crystal & case & method & remark & ionization energy [eV] \\
\hline
ZrSSe & sheet, two layers, turned 180°, S over S & PBE+D3(BJ) & - & 5.77 \\
In₂SeS & free-standing 2D crystal, parallel-stacked bilayer with S in the hollow position & BLYP+D3(BJ) & doubtful & 5.38 \\
WTe₂ & free-standing 2D crystal, parallel-stacked bilayer with Te in the hollow position & TPSS & doubtful & 4.69 \\
NiClBr & sheet, two layers, parallel, Cl over Ni & PBE+D3(BJ) & doubtful & 5.51 \\
WSeTe & sheet, two layers, parallel, Te over a hollow & PBE+D3(BJ) & doubtful & 5.27 \\
NiBr₂ & free-standing 2D crystal & DFT (LDA) & - & 6.05 \\
PtS2 & sheet, two layers, parallel, S over S & PBE+D3(BJ) & - & 6.01 \\
Sb₂SSeTe & free-standing 2D crystal & HSE03 & doubtful & 6.02 \\
In2TeSe & sheet, two layers, parallel, Se over a hollow & DFT-PBE & doubtful & 5.04 \\
MoS2 & sheet, two layers, turned 180°, S over a hollow & MS2 & - & 5.61 \\
InSe & free-standing 2D crystal, bilayer, one layer rotated by 180°, Se directly above In & HSE06@PBE & - & 6.03 \\
WSSe & free-standing 2D crystal, 2L, parallel, top-layer S over bottom-layer W & HSE06@PBE & doubtful & 4.52 \\
AsSbSe2Te & sheet, two layers, turned 180°, Se over Se & vdW-DF-cx & doubtful & 5.43 \\
BiAsSe₂Te & free-standing 2D crystal & DFT-r2SCAN & doubtful & 5.94 \\
WS₂ & free-standing 2D crystal, bilayer, one layer rotated by 180°, S directly above W & DFT-PBE & - & 5.26 \\
BiSbS₃ & free-standing 2D crystal & r²SCAN+D3(BJ) & doubtful & 6.33 \\
PtSSe & sheet, two layers, turned 180°, Se over S & DFT-HSE06 & doubtful & 6.88 \\
SnS2 & sheet, two layers, parallel, S over a deeper S & PBE+D3(BJ) & - & 6.73 \\
Al2TeSe & sheet, two layers, parallel, Se over Te & HSE06@PBE & doubtful & 5.39 \\
SnSSe & sheet, two layers, parallel, S over Se & optB86b-vdW & doubtful & 5.81 \\
BSb & free-standing 2D crystal, 2L, parallel, top-layer Sb over bottom-layer B & rev-vdW-DF2 & doubtful & 4.80 \\
InGaS₂ & free-standing 2D crystal, bilayer, 180° twist, S above a hollow site & rev-vdW-DF2 & doubtful & 6.51 \\
Bi₂Te₃ & free-standing 2D crystal, 2L, θ = 180°, Te atop Te & DFT (LDA) & - & 5.29 \\
Bi₂Se₃ & free-standing 2D crystal, 2L, parallel, top-layer Se over bottom-layer Bi & PBE+D4 & - & 5.63 \\
MoSe2 & sheet, two layers, turned 180°, Se over a hollow & PBE+D2 & - & 5.13 \\
Sb2SeTe2 & sheet, two layers, turned 180°, Se over a deeper Te & HSE06@PBE & doubtful & 4.45 \\
Ga₂SeS & free-standing 2D crystal, bilayer, one layer rotated by 180°, Se directly above S & PBE+D3(BJ) & doubtful & 6.09 \\
MoTe₂ & free-standing 2D crystal & DFT (LDA) & - & 5.15 \\
InS & free-standing 2D crystal, bilayer, parallel stacking, S over S & revPBE & - & 6.12 \\
Bi₂SeTe₂ & free-standing 2D crystal & HSE06@PBE & doubtful & 6.14 \\
Bi₂SSe₂ & free-standing 2D crystal, bilayer, parallel stacking, Se over Se & PBE+D3(BJ) & - & 5.72 \\
VPO₃ & free-standing 2D crystal & DFT (LDA) & doubtful: a missing or small moment may come from starting with too little spin, or none & 5.46 \\